Computed values

harmonic transition-state theory on optB88-vdW//rev-vdW-DF2 gives the reaction MoH2(EtCp)2* → MoH2(EtCp)* + (EtCp)* on Mo(110) (remark: the same calculation in rev-vdW-DF2 missed its lab check on barriers; it probably has a faster way to split) a log10 of the forward rate constant in s⁻¹ (200 °C) of 9.7, a log10 of the forward rate constant in s⁻¹ (300 °C) of 10.2, a log10 of the forward rate constant in s⁻¹ (400 °C) of 10.6, a log10 of the backward rate constant in s⁻¹ (300 °C, per site at unit coverages) of 6.0 and a log10 of the reaction probability per collision from the gas (300 °C) of 0.0.
r2SCAN+rVV10 gives single Ni atom on suspended h-BN monolayer with a tetravacancy centred on one N whose 6 edge atoms are each terminated by one H (remark: this method missed its lab check) an energy relative to the free atom (at the transition state for passing through) of -0.02 eV, an energy relative to bulk Ni (at the transition state for passing through) of 4.83 eV and an energy relative to an adatom on the pristine sheet (at the transition state for passing through) of 0.64 eV.
r2SCAN-D4/SMD//B3LYP-D4 with no outer waters and a literature proton hydration energy gives the acid dissociation [Sc(OH)3(H2O)3] ⇌ [Sc(OH)4(H2O)2]⁻ + H⁺ in water (remark: the same calculation in ωB97M-V/SMD missed its lab check; the method's mean absolute error on like measurements is 4.0 log units) a pKa at 25 °C of 13.5.
r2SCAN+rVV10//rev-vdW-DF2 predicts that C2H5* on Al-terminated Al3Ta(110) (remark: the same calculation in rev-vdW-DF2 missed its lab check) has a formation energy (against CH4(g) and H2(g)) of 1.18 eV.